DFT results

Si3C [P-4m2], +0.8% biaxial strain in the (001) plane
functional: vdW-DF3-opt2
theoretical band gap: 0.00 eV